Simulation summary

[SOGGA] In4NSbPAs (space group Cm), under uniaxial strain of +1.5% in the [010] direction (remark: without LO-TO splitting): highest zone-center phonon frequency = 496 cm⁻¹
[PBEsol] BiAuCaBa (space group F-43m): formation energy = -0.81 eV per atom
[r²SCAN+D3(BJ)] Ag7CuS4 (space group Cm) (remark: doubtful: the cell and its end members may not have kept one structure): energy of mixing from Cu2S and Ag2S in the C2/m structure = -9.970 meV/atom
[SevenNet-0 (machine-learned potential)] ZnNaAsO4 (space group I-4): bulk modulus = 46 GPa
[OFR2] VTiGe (space group I4/mmm), under uniaxial strain of -0.5% in the [100] direction: density of states within about 0.2 eV of the Fermi level = 0.552 states/eV per atom
[PBEsol] alpha-AgGaO2 (space group R-3m), -3% uniaxial strain along [1-100]: calculated band gap = 0.60 eV [expt.: unstrained AgGaO2 (α, delafossite, R-3m): band gap = 2.38 eV]
[PET-OMat-S (machine-learned potential)] ZnNiPtAg (space group I-4m2): bulk modulus = 144 GPa
[HSE06] CuNi2MnN (space group P4/mmm) (remark: not the ground state): volume = 11.3 Å³ per atom